r²SCAN predicts that SnGe2 [P3m1] (remark: doubtful) has a DOS within ~0.4 eV of E$_F$ of 0.058 states/eV per atom.

GGA-PBE gives the zinc-blende CdTe(1 1 0) surface (9.4 Å thin film) a surface energy of 0.20 J/m2.

GGA-PBEsol predicts that a sulfur-on-phosphorus substitution (S$_{P}$) in ordered InSb$_{0.25}$P$_{0.75}$ [P$\bar{4}$3m] (substituted fraction x = 1/12) has a computed HOMO-LUMO gap of 0.000 eV.

As measured, CrB (orthorhombic, Cmcm) has a formation enthalpy of -78.9 kJ/mol (298 K). MACE-MPA-0 (machine-learned potential) predicts that tetragonal CrB [I4$_1$/amd] has an E$_f$ of -0.54 eV/atom.

GGA-PBEsol predicts that Zr substituting for Nb (site 1 of 4) in TaNb4N5 [Amm2] (25% Zr) has a DOS within ~0.4 eV of E$_F$ of 0.289 states/eV per atom.

GGA-PBE gives zinc-blende Sn$_{0.5}$Si$_{0.5}$ a bulk elastic modulus of 55 GPa.

GGA-PBE predicts that a neutral arsenic vacancy (V$_{As}$) in Al$_3$As$_2$Sb [Cm] (30-atom supercell) has an average displacement of first-nearest-neighbor atoms away from the defect site of -0.313 Å and a maximum displacement of a host atom from its unrelaxed position of 0.579 Å.

Experimentally, bulk InGaZnO4 (phase not stated) has a band gap of 3.4 eV. LDA predicts that the InGaZnO$_4$(11$\bar{2}$0) surface [R3m] (8.2 Å thin film) has a computed E$_g$ of 1.45 eV.

LDA gives the ordered Hf$_{0.5}$Ti$_{0.5}$N(10$\bar{1}$0) surface [P$\bar{3}$m1] (10.5 Å thin film) a workfunction of 4.31 eV.

GGA-PBEsol gives a neutral As-on-Ga antisite (site 1 of 2) in Ga3AlAs4 [Pmm2] (32-atom cell, from the pure elements) a formation energy E$_f$ of 2.00 eV.

GGA-PBE gives a neutral carbon vacancy (V$_{C}$) in cubic TaC (in the carbon-rich limit, using a cell of 32 atoms) (remark: doubtful: it includes the strain energy of another functional's geometry) a formation energy E$_f$ of 0.83 eV.

PET-OMAD-S (machine-learned potential) gives the (11-20) surface of SnGe2SeTe2 [P3m1] (6.3 Å film) a surface energy of 0.49 J/m2.

PET-OMat-S (machine-learned potential) predicts that the ordered Ta$_{0.5}$Nb$_{0.5}$N(0 1 0) surface [Pmc2$_1$] (5.7 Å thin film) has a surface energy of 1.55 J/m2.

GGA-PBE gives the (110) surface of AuCdSb [F-43m] (11.8 Å film) a mean distance to the closest neighbouring atom of 2.843 Å, a slab thickness d between the centres of the outermost atoms of 9.682 Å and a minimum nearest-neighbour distance of 2.777 Å.

GGA-PBEsol predicts that Zn substituting for Al in B20 PtAl [P213] (1 in 16) has a unit cell dimension a of 4.864 Å, an average distance from the dopant site to its 7 nearest neighbors of 2.637 Å and a volume change per atom of -0.004 %.

HSEsol gives the NaCuO$_2$(0 1 0) surface [C2/m] (8.3 Å thin film) a computed min. direct gap of 1.534 eV.